DFT results

Calculations on Cd2 Mg2 Se1 Te3 (space group Cm) with r2SCAN yield a lattice constant a of 16.70 angstrom, a lattice parameter b of 4.522 angstrom, a lattice constant c of 7.814 angstrom and a conventional unit cell angle β of 117.8 deg. With PBE+D3(BJ), we obtain for Hf1 S2 Sn1 Te2 (space group Pm) a lattice constant a of 6.378 angstrom, a lattice parameter b of 3.738 angstrom, a lattice constant c of 6.813 angstrom, a theoretical density of 6.306 g/cm^3, an average distance from each atom to its closest neighbor of 2.655 angstrom and a conventional unit cell angle β of 91.35 deg. With PBE, we obtain for the half-Heusler MnPtSb (110) surface (d_slab = 8.8 Å) a theoretical E_g of 0.00 eV. Calculations on Hg1 Mg5 S1 Se4 Te1 (space group Cm) with PBE yield a theoretical E_g of 1.46 eV. Calculations on the (100) surface of MgZnF4 (space group P-421m) (9.5 Å film) with PBEsol yield an electron affinity of 3.87 eV. Calculations on Al2 Ga1 P1 Sb2 (space group P3m1) with PET-OMat-S+D3(BJ) (machine-learned potential) yield a C44 of 27.42 GPa. With PBEsol, we obtain for an ultrathin sheet of Ge2 Se3 Sn2 Te5 a formation energy of -0.03 eV per atom. With rev-vdW-DF2, we obtain for an ultrathin sheet of Bi2 Ge1 S2 Te2 (space group R3m) (1L) an average distance from each atom to its closest neighbor of 2.871 angstrom, a geometric thickness (center to center of the outermost atoms) of 10.69 angstrom and a lattice constant a of 4.130 angstrom. With HSE06, we obtain for CuAu-ordered In0.5Ga0.5P a theoretical E_g of 1.85 eV. In experiments on In0.5Ga0.5P (phase not stated), the band gap is 1.83 eV (p-type). With PBE, we obtain for Ga4 In2 P3 Sb3 (space group Pmm2) an electronic density of states near the Fermi level (within about 0.4 eV) of 0.046 states/eV per atom. With r2SCAN, we obtain for a substitutional Hg impurity at the Al site (site 5 of 5) in Al5 As3 Ga1 N3 (space group P3m1) (5% Hg substitution) a lattice constant a of 3.561 angstrom, a lattice constant c of 17.66 angstrom, an average distance from the dopant site to its 3 nearest neighbors of 2.445 angstrom and a volume change per atom of 1.438 %. Calculations on the C1 N2 Ti3 (10-10) surface (space group P-3m1) (d_slab = 5.2 Å) with PBEsol yield an average distance from each atom to its closest neighbor of 1.923 angstrom, a z_max − z_min of the slab's atomic positions of 3.981 angstrom and a shortest nearest-neighbor distance of 1.892 angstrom. With PBE+U, we obtain for Sb substituting for V in HfVO4 (space group Pmn21) (1 in 4) (remark: doubtful) a theoretical largest spacing between adjacent energy levels near the Fermi level of 0.726 eV. Calculations on a substitutional Bi impurity at the Se site in ordered SnS1.5Se0.5 (space group P2/m) (on 1 of 4 sublattice sites) with PBE+D3(BJ) yield a substitutional energy of 1.41 eV. Calculations on ScInGa2O6 (space group Cm) with PBEsol yield an average volume per atom of 12.1 Å³ per atom. With r2SCAN, we obtain for the ordered In0.8Ga0.2Sb (11-20) surface (space group R3m) (d_slab = 7.0 Å) an electron affinity of 4.33 eV. With PET-OMAD-S+D3(BJ) (machine-learned potential), we obtain for the Mg3 P2 (111) surface (space group Pn-3m) (d_slab = 10.4 Å) a surface energy per unit area of 0.69 J m-2. Calculations on a substitutional N impurity at the O site (site 4 of 4) in ordered Ge0.25Si0.75O2 (space group P2/m) (6.25% N substitution) with PBE+D2 yield a theoretical largest spacing between adjacent energy levels near the Fermi level of 2.102 eV and a theoretical energy of the lowest unoccupied state relative to the highest occupied state of 0.637 eV. Calculations on ordered Sr0.25Ca0.75Si2 (space group C222) with PBE (remark: doubtful: it includes the strain energy of another functional's geometry) yield a formation energy of -0.40 eV per atom. With r2SCAN, we obtain for a substitutional Mg impurity at the Ga site in Al2 As3 Ga1 (space group P3m1) (on 1 of 4 sublattice sites) a theoretical largest spacing between adjacent energy levels near the Fermi level of 1.590 eV and a theoretical energy of the lowest unoccupied state relative to the highest occupied state of 0.000 eV. Calculations on the 4H-SiC (10-10) surface (d_slab = 8.1 Å, hydrogen termination) with PET-MAD-S 1.6+D3(BJ) (machine-learned potential) yield a surface formation energy with respect to the bulk and H2 molecules of 0.290 J m-2. Calculations on Co1 Fe3 Ni3 Pt5 (space group P2/m) with MACE-MPA-0 (machine-learned potential) yield a formation energy of -0.19 eV per atom. With MACE-MPA-0 (machine-learned potential), we obtain for Ge2 Pd3 Pt1 Si2 (space group Cm) an average volume per atom of 15.7 Å³ per atom. Calculations on Al1 Ga1 In1 O6 Sc1 (space group R3) with MACE-MPA-0 (machine-learned potential) yield a formation energy of -2.59 eV per atom.